Calculated properties

* V₂PtS₄Se₂ (P3m1), on the lattice of Sn2PtS4Se2: PBEsol+DMFT maximum PM-phase persistent d-shell moment 1.371 Bohr magnetons, highest instantaneous on-site magnetic moment of the d electrons 2.073 Bohr magnetons, quasiparticle mass enhancement factor m*/m_b 2.317
* ZnAl₃ (C2/m): DFT (PBEsol) isotropic Poisson ratio (VRH) 0.333, aggregate compressional wave velocity V_P 5.700 km s⁻¹, S-wave velocity of the polycrystalline material 2.854 km s⁻¹, θ_D from elastic constants 380.2 K
* LaCuOS (Cmme): HSE06 hybrid DFT calculated E_gap 2.44 eV [lab value: LaCuOS (P4/nmm): band gap = 3.1 eV (298 K)]
* VFeF₆ (R3̄): MS-PBEl density of states within about 0.2 eV of the Fermi energy 0.635 states/eV per atom, spin polarization near the Fermi level -100 %, maximum spin magnetic moment on a single atom 4.075 Bohr magnetons
* BaCu₂HfS₄ (I222), -1.2% uniaxial strain along [100]: r2SCAN meta-GGA (remark: without LO-TO splitting) ω_max(Γ) 369 1/cm
* SrPtSeO₆ (P312): DFT (PBEsol) wavenumber of the lowest-lying optical phonon at the Brillouin zone centre (negative if imaginary) 122.9 1/cm, average high-frequency dielectric constant 4.794, long-wavelength index of refraction (isotropic average) 2.190, optical birefringence (extraordinary minus ordinary) -0.524
* ordered Sn₀.₅Ge₀.₅O₂ (I4̄m2), -0.8% biaxial strain in the (001) plane: HSE06 hybrid DFT calculated E_gap 3.20 eV
* SrCd2PbTeSe3 (Pm): DD-r2SCANH calculated E_gap 2.16 eV
* ScAg₅Si (P4/mmm), on the lattice of ScPt5Si: r2SCAN meta-GGA 300 K lattice-scattering resistivity in the basal plane 11.01 μΩ·cm, c-axis resistivity due to electron-phonon scattering at 300 K 14.74 μΩ·cm, EPC constant λ 0.371, conduction-electron mean free path at 300 K 7.934 nm
* Co2HfGa (P4/mmm), -3% biaxial strain in the (001) plane: MACE-MPA-0 (machine-learned potential) wavenumber of the lowest-lying optical phonon at the Brillouin zone centre (negative if imaginary) 105.5 1/cm
* Ba₂SrCl₆ (P6̄2m): EV93 average high-frequency dielectric constant 3.061, long-wavelength index of refraction (isotropic average) 1.750, optical birefringence (extraordinary minus ordinary) -0.029
* CsKS (R-3m): MACE-MPA-0 (machine-learned potential) C44 11.14 GPa, isotropic Poisson ratio (VRH) 0.265, aggregate compressional wave velocity V_P 3.094 km s⁻¹, S-wave velocity of the polycrystalline material 1.749 km s⁻¹, θ_D from elastic constants 168.1 K